Computed values

Crystal  Case  Theory  Remark  ¹⁷O quadrupole coupling constant (C_Q) [MHz]  EFG asymmetry parameter η
underdense amorphous InGaZnO₄ of density 5.53 g/cm³  O atom (bonded to 2 In and 1 Ga at 1.84 to 2.16 Å), melt-quench model no. 4, without defects  r2SCAN meta-GGA  such values missed their lab check; a learned potential made the glass  4.61  0.46